Task: estimate the PET-OMAD-S (machine-learned potential) result for Pb<sub>3</sub>SSn<sub>3</sub>Te<sub>5</sub> (space group #47) (-0.75% [001] uniaxial strain).
Answer: energy difference ΔE with respect to the unstrained lattice 0.204 meV/atom and uniaxial stress (+ tensile, − compressive) -0.249 GPa

Task: estimate the DFT (PBE) result for MgZn2O3 (space group Cm) (+2.4% uniaxial strain along [100], other dimensions held).
Answer: energy difference ΔE with respect to the unstrained lattice 3.607 meV/atom and uniaxial stress (+ tensile, − compressive) 4.177 GPa

Q: What does PET-OMat-S (machine-learned potential) give for Bi<sub>4</sub>CaMn<sub>2</sub>Sr (space group #99) (-1.2% [100] uniaxial strain) (remark: not the ground state)?
A: The energy difference ΔE with respect to the unstrained lattice is 0.670 meV/atom and the uniaxial stress (+ tensile, − compressive) is -0.601 GPa.

Q: What does CHGNet 0.3.0 (machine-learned potential) give for CaCo<sub>2</sub>Mg<sub>9</sub> (space group #191) (+1.6% [1-100] uniaxial strain)?
A: The energy difference ΔE with respect to the unstrained lattice is 0.447 meV/atom and the uniaxial stress (+ tensile, − compressive) is 0.334 GPa.

Task: estimate the DFT (PBE) result for AlIn<sub>5</sub>N<sub>6</sub> (space group #156) (biaxially strained by +0.75% in the (0001) plane).
Answer: energy difference ΔE with respect to the unstrained lattice 1.115 meV/atom and mean in-plane stress σ<sub>∥</sub> (positive = tensile) 1.819 GPa

Q: What does DFT (PBEsol) give for NaLiTa2O4 (space group P-3m1) (+1.6% biaxial strain in the (0001) plane, other dimensions held)?
A: The energy difference ΔE with respect to the unstrained lattice is 8.801 meV/atom and the mean in-plane stress σ<sub>∥</sub> (positive = tensile) is 8.353 GPa.

Task: estimate the DFT (PBEsol) result for a sheet of HfS<sub>2</sub>Se<sub>2</sub>Ti (ε<sub>xx</sub> = +1.5%, other strain components zero, x ∥ shortest lattice vector).
Answer: energy difference ΔE with respect to the unstrained lattice 1.536 meV/atom and σ<sub>2D</sub> (uniaxial, tensile positive) 1.050 N/m

Task: estimate the SevenNet-l3i5+D3(BJ) (machine-learned potential) result for Ga<sub>3</sub>InSSe<sub>3</sub> (space group #156) (biaxially strained by -0.8% in the (0001) plane).
Answer: energy difference ΔE with respect to the unstrained lattice 1.038 meV/atom and mean in-plane stress σ<sub>∥</sub> (positive = tensile) -0.840 GPa